First-principles data

Calculations on AgHg2LaBi2 [P-3m1] with PBEsol yield a ρ of 11.41 g/cm^3, a mean nearest-neighbour (NN) spacing of 3.098 Å, a lattice parameter a of 5.013 Å, a c of 7.127 Å and a mean Hg-site bond distance (CN = 7) of 3.169 Å.
With r2SCAN+D3(BJ)-ATM, we obtain for monoclinic ethanenitrile [P2₁/c, monoclinic] (at a pressure of 1.5 GPa) a me* of 1.70 m_0.
With r2SCAN, we obtain for cubic ScMn₂ [Fd-3m, cubic] (constrained to the ScOs₂ lattice) a magnetization M of 1.90 μ_B/atom.
With r2SCAN, we obtain for Hf2V3Mo2 [R-3m] a DOS near EF (about ±0.2 eV) of 1.306 states/eV per atom.
With HISS, we obtain for rhombohedral HoKSe₂ [R-3m, rhombohedral] (constrained to the HoTlSe₂ lattice) a magnetization M of 1.00 μ_B/atom.
With PBEsol, we obtain for Pt4Ni5 [C2/m] (spins ferromagnetic) a lattice parameter a of 8.286 Å, a unit cell dimension b of 3.673 Å, a c of 7.879 Å, a ρ of 15.70 g/cm^3, a mean nearest-neighbour (NN) spacing of 2.569 Å and a lattice parameter β (conventional cell) of 108.7 °.
Calculations on hexagonal Ta₂Cr₂AlC₃ [P6₃/mmc, hexagonal] with PBEsol yield a DOS near EF (about ±0.4 eV) of 0.502 states/eV per atom, a spin polarisation near the Fermi level of 7.23 % and a highest spin moment of any atom of 0.796 Bohr magnetons.
When unstrained SiC (3C, F-43m) is measured, the smallest direct gap is 6.0 eV (298 K). Calculations on trigonal carborundum [P3m1, trigonal] ((11-20) biaxial strain, ε = +1%) with r2SCAN50 yield a theoretical min. direct gap of 6.554 eV.
Calculations on O3-NaCoO2 [R-3m] (-0.5% uniaxial strain along [1-100]) with HSE03 yield a theoretical min. direct gap of 3.938 eV.
Calculations on monoclinic Mn₂PdNi₃ [P2/m, monoclinic] with LDA yield a DOS near EF (about ±0.2 eV) of 1.022 states/eV per atom, a spin polarisation near the Fermi level of 7.04 % and a highest spin moment of any atom of 3.405 Bohr magnetons.
Experiment gives HfSiO4 (amorphous) a band gap of 6.0 eV. Calculations on HfSiO4 [Cmmm] with LDA yield a theoretical band-gap energy of 1.85 eV.
Calculations on tetragonal Ta₃Nb₄ [I4/mmm, tetragonal] with HSE06 yield a volume per atom of 17.9 A^3/atom.
With MACE-MPA-0 (machine-learned potential), we obtain for BaCdTiSe4 [P21/m] (remark: doubtful: it relaxed to a cell whose proportions differ from the given one's by over 8%) a volume per atom of 32.4 A^3/atom.
With GLLB-SC, we obtain for monoclinic CaNaAuGeS₄ [C2, monoclinic] ((010) biaxial strain, ε = -1.5%) a theoretical band-gap energy of 3.36 eV.
With r2SCAN+SOC, we obtain for CsCuF6 [R-3] (remark: doubtful: the cell may not be fully relaxed) a me* of 4.00 m_0.
Calculations on orthorhombic Ru₃Ga₂B₂ [Cmmm, orthorhombic] with HSE06 yield a Debye temperature (elastic) of 411.7 K.